First-principles data

Task: estimate the hybrid DFT (HSE06) result for Cd3S2Te (Cm).
Answer: calculated widest DOS gap near the Fermi level E_F 1.478 eV and calculated occupied-unoccupied gap 1.478 eV

Q: What does BEEF-vdW give for cadmium replacing indium (Cd_{In}) (site 2 of 2) in In2YKCl6 (R3) (on 1 of 6 sublattice sites)?
A: The calculated widest DOS gap near the Fermi level E_F is 1.740 eV and the calculated occupied-unoccupied gap is 0.396 eV.

Task: estimate the r²SCANh result for cubic tripotassium bismuthide (Fm-3m).
Answer: calculated widest DOS gap near the Fermi level E_F 1.054 eV and calculated occupied-unoccupied gap 1.054 eV

Task: estimate the DD-r²SCANH result for a neutral nitrogen-site vacancy (V_{N}) (site 1 of 4) in Al2B5N7 (Cm) (70-atom host supercell).
Answer: calculated widest DOS gap near the Fermi level E_F 1.953 eV, calculated occupied-unoccupied gap 1.567 eV, total magnetization of the cell 1 μB and largest atomic spin magnetic moment 0.130 μB